Computed values

Calculations on a Ga atom (neighbours O at 1.82, 1.83, 1.87 and 1.97 Å; nearest metal Ga at 2.98 Å; 4.3 Å from the defect) at an O vacancy (charge +1; the missing O was bonded to 1 In and 3 Zn; nearest metals In at 1.9 Å, Zn at 2.3 Å, Zn at 2.3 Å, Zn at 2.5 Å and Ga at 3.8 Å) in amorphous InGaZnO4 of low density (5.24 g/cm³) with LAK on r2SCAN geometries (remark: a learned potential made the glass; this form is never the stable one in HSE06) yield a net s spin on the atom (in its PAW sphere) of 0.002 electrons, a net p spin on the atom (in its PAW sphere) of 0.001 electrons and a net d spin on the atom (in its PAW sphere) of 0.001 electrons.